Simulation summary

PBEsol predicts that Fe3Co3Pt (I4mm) has an average volume per atom of 11.6 Å^3/atom. HSE06 predicts that the YZr3C2S2 (11-20) surface (P3m1) (3.4 Å thick) (remark: doubtful: it includes the strain energy of another functional's geometry) has a surface energy of 1.62 J m-2. HSEsol gives CaZnGa3 (I4mm) a calculated band-gap energy of 0.00 eV. HSE06 gives a neutral missing palladium atom (v(Pd)) in CaMg11Pd (C2/m) (relative to the pure elements, supercell of 52 atoms) (remark: doubtful: it includes the strain energy of another functional's geometry) a defect formation enthalpy ΔHf of 2.68 eV. r2SCAN+SOC predicts that YbNiSb (F-43m) (remark: 4f moments left out) has a density of states within about 0.4 eV of the Fermi energy of 0.922 states/eV per atom and a largest local magnetic moment (spin contribution) of 0.029 μ_B. HSE06 gives the Nb2Ru (10-10) surface (P-3m1) (7.8 Å thick) a workfunction of 3.93 eV. BEEF-vdW gives a neutral Te vacancy (site 1 of 4) in MgCd6Se3Te4 (R3m) (42-atom cell, from the pure elements) (remark: doubtful: it includes the strain energy of another functional's geometry) a defect formation enthalpy ΔHf of 1.77 eV. vdW-DF3-opt1 predicts that hafnium incorporated on the tantalum sublattice (Hf(Ta)) (12-fold site) in Ta3B2 (P4/mbm) (substituted fraction x = 1/24) (remark: doubtful: the average over energy may be far from the value at the Fermi level itself, and can even change the other way) has a density of states within about 0.4 eV of the Fermi energy of 0.317 states/eV per atom. r2SCAN+D3(BJ) gives the BaPt2Zn4 (100) surface (P42/mnm) (7.9 Å thick) a density of states within about 0.2 eV of the Fermi energy of 0.346 states/eV per atom. optPBE-vdW predicts that the (11-20) surface of KBrF6 (R-3m) (11.5 Å film) (remark: doubtful: it includes the strain energy of another functional's geometry) has a surface energy of 0.22 J m-2. r2SCAN+SOC gives gallium incorporated on the copper sublattice (Ga(Cu)) (site 1 of 2) in kesterite-type Cu2ZnGeTe4 (substituted fraction x = 1/10) a calculated highest occupied to lowest unoccupied eigenvalue gap of 0.000 eV. r²SCAN predicts that Ga4AlN2As3 (Cm) has an average volume per atom of 17.9 Å^3/atom.